{"formula": "amorphous In-Ga oxide (In:Ga = 1:2)", "case": "O atom (bonded to 1 In and 2 Ga; 2.66 Å from the defect) at an O vacancy holding one H (charge +1; as H on metal; the missing O was bonded to 1 In and 2 Ga; nearest metals Ga at 1.8 Å, Ga at 1.9 Å, In at 2.1 Å, Ga at 3.0 Å and Ga at 3.3 Å)", "xc": "r2SCAN meta-GGA", "remark": "not checked against measurements; a learned potential made the glass; without the cell's charged background, about 0.2 eV higher per unit of positive charge; with the core hole its sign may differ", "initial-state O 1s core-level shift (CLS) from the mean O binding energy in the defect-free film [eV]": 0.04, "initial-state O 1s core-level binding energy shift relative to the same atom in the defect-free structure [eV]": 0.10}
{"formula": "a Si dangling bond (backed by two Si and one O) near the interface of HfO2 on Si(001)", "case": "0.4 Å into the Si from interface 1, the upper (001) face of Si against HfO2, total charge 0, reaction: Si• + NH3 → Si-NH2 + H", "xc": "RPBE", "remark": "one path at one site in one model; the bonds that change differ from those named; the released atom ends up bonded, not free; not checked against measurements", "apparent reaction barrier measured from the isolated neutral dangling bond and gaseous NH3 [eV]": 1.36}